(011̄2) surface of α-AlF₃ at its hexacoordinate site, ligand transfer F* + Al(C2H5)3 → C2H5* + AlF(C2H5)2, which hands C2H5 to a top Al atom (originally bonded to 6 F), lateral cell area of 1.92 nm² / r2SCAN+rVV10 / interatomic C-Al distance in the activated complex (bond made by the reaction) 2.27 Å / interatomic Al-F distance in the activated complex (bond made by the reaction) 2.01 Å / aluminum-carbon distance in the transition-state geometry, for the bond that breaks 2.15 Å / lower bound on the imaginary frequency of the first-order saddle point 399 cm^-1